Simulation summary

| Compound | Space group | Functional | Remark | Result |
|---|---|---|---|---|
| intermetallic Ag3Au2 | Immm | DFT (r2SCAN) | - | elastic constant (C44) 42.3 GPa; elastic constant (C55) 16.7 GPa; elastic constant (C66) 42.3 GPa |
| scandium zirconium cobalt silicide (ScZrCoSi2) | C2/m | DFT (r2SCAN) | - | elastic constant (C46) 1.9 GPa |
| intermetallic Y3AuAl3 | C2/m | DFT (r2SCAN) | - | elastic constant (C11) 141 GPa; elastic constant (C12) 52.5 GPa; elastic constant (C13) 47.0 GPa; elastic constant (C22) 125 GPa; elastic constant (C23) 55.4 GPa; elastic constant (C33) 122 GPa |
| lanthanum rhodium phosphide (La3Rh9P2) | P-3m1 | DFT (r2SCAN) | - | elastic constant (C11) 208 GPa; elastic constant (C12) 142 GPa; elastic constant (C13) 140 GPa; elastic constant (C33) 198 GPa; elastic constant (C44) 54.8 GPa; elastic constant (C14) -17.5 GPa |
| intermetallic Y3Co3Zn | Cmcm | DFT (r2SCAN) | - | elastic constant (C11) 146 GPa; elastic constant (C12) 56.9 GPa; elastic constant (C13) 57.6 GPa; elastic constant (C22) 111 GPa; elastic constant (C23) 71.7 GPa; elastic constant (C33) 123 GPa |
| Cu2O (cuprous oxide) | Imma | DFT (r2SCAN) | - | elastic constant (C44) 5.4 GPa; elastic constant (C55) 4.3 GPa; elastic constant (C66) 26.4 GPa |
| intermetallic Y3Pt12Sn | P4/mmm | DFT (r2SCAN) | - | elastic constant (C11) 264 GPa; elastic constant (C12) 155 GPa; elastic constant (C13) 160 GPa; elastic constant (C33) 265 GPa; elastic constant (C44) 88.7 GPa; elastic constant (C66) 85.3 GPa |
| lutetium bismuth oxide (Lu3BiO3) | C2/m | DFT (r2SCAN) | - | elastic constant (C11) 176 GPa; elastic constant (C12) 81.8 GPa; elastic constant (C13) 67.4 GPa; elastic constant (C22) 214 GPa; elastic constant (C23) 89.0 GPa; elastic constant (C33) 157 GPa |
| Cu2Zn8Al | C2/m | DFT (r2SCAN) | elastically unstable | elastic constant (C46) -13.8 GPa |
| K2S2O5 | P21/m | DFT (r2SCAN) | - | elastic constant (C44) 7.8 GPa; elastic constant (C55) 9.1 GPa; elastic constant (C66) 24.5 GPa; elastic constant (C15) -3.1 GPa; elastic constant (C25) 0.2 GPa; elastic constant (C35) -7.0 GPa |
| thallium holmium sulfide (TlHoS2) | R-3m | r²SCAN+rVV10 | - | elastic constant (C11) 99.7 GPa; elastic constant (C12) 27.7 GPa; elastic constant (C13) 34.4 GPa; elastic constant (C33) 95.0 GPa; elastic constant (C44) 31.4 GPa; elastic constant (C14) 12.1 GPa |
| La3NiGaS7 | P63 | DFT (r2SCAN) | - | elastic constant (C11) 105 GPa; elastic constant (C12) 33.7 GPa; elastic constant (C13) 48.3 GPa; elastic constant (C33) 62.5 GPa; elastic constant (C44) 34.9 GPa |
| intermetallic LaAg4Au | F-43m | DFT (r2SCAN) | - | elastic constant (C11) 125 GPa; elastic constant (C12) 77.7 GPa; elastic constant (C44) 22.5 GPa |
| Y2RhGe | P21/m | DFT (r2SCAN) | - | elastic constant (C46) -0.1 GPa |
| AgSnGe2Te4 | P2/m | r²SCAN+rVV10 | - | elastic constant (C11) 89.3 GPa; elastic constant (C12) 34.6 GPa; elastic constant (C13) 46.2 GPa; elastic constant (C22) 90.4 GPa; elastic constant (C23) 45.7 GPa; elastic constant (C33) 77.6 GPa |
| Ba3AgAl4 | Pmmn | DFT (r2SCAN) | - | elastic constant (C44) 0.3 GPa; elastic constant (C55) 24.2 GPa; elastic constant (C66) 16.2 GPa |
| C14H9ClN2O2 | P21 | r²SCAN+rVV10 | - | elastic constant (C11) 14.3 GPa; elastic constant (C12) 8.0 GPa; elastic constant (C13) 9.1 GPa; elastic constant (C22) 17.9 GPa; elastic constant (C23) 13.1 GPa; elastic constant (C33) 15.0 GPa |
| C7H14ClN10O6Sm | P-1 | r²SCAN+rVV10 | - | elastic constant (C24) 8.2 GPa; elastic constant (C25) -2.0 GPa; elastic constant (C26) -14.0 GPa; elastic constant (C34) 9.7 GPa; elastic constant (C35) 2.7 GPa; elastic constant (C36) -3.2 GPa |
| barium cobalt fluoride (Ba2CoF6) | Cmce | r²SCAN+U | - | elastic constant (C11) 136 GPa; elastic constant (C12) 33.9 GPa; elastic constant (C13) 31.9 GPa; elastic constant (C22) 110 GPa; elastic constant (C23) 57.3 GPa; elastic constant (C33) 113 GPa |
| KMnPO4 (potassium manganese phosphate) | P-1 | r²SCAN+U | - | elastic constant (C44) 15.2 GPa; elastic constant (C55) 21.1 GPa; elastic constant (C66) 18.6 GPa; elastic constant (C14) 3.9 GPa; elastic constant (C15) 2.2 GPa; elastic constant (C16) -4.8 GPa |
| C20H24N6NiO4 | P-1 | r²SCAN+rVV10 | - | elastic constant (C45) 0.4 GPa; elastic constant (C46) -2.6 GPa; elastic constant (C56) 3.1 GPa |
| intermetallic Sc3HfCo4 | Pmmm | DFT (r2SCAN) | - | elastic constant (C44) 78.1 GPa; elastic constant (C55) 68.0 GPa; elastic constant (C66) 68.4 GPa |
| intermetallic MgSn4 | I4/mmm | DFT (r2SCAN) | - | elastic constant (C11) 75.0 GPa; elastic constant (C12) 35.8 GPa; elastic constant (C13) 18.3 GPa; elastic constant (C33) 109 GPa; elastic constant (C44) 17.3 GPa; elastic constant (C66) 12.3 GPa |
| CaCo2BP | I4mm | DFT (r2SCAN) | - | elastic constant (C11) 284 GPa; elastic constant (C12) 80.6 GPa; elastic constant (C13) 55.6 GPa; elastic constant (C33) 106 GPa; elastic constant (C44) 69.0 GPa; elastic constant (C66) 134 GPa |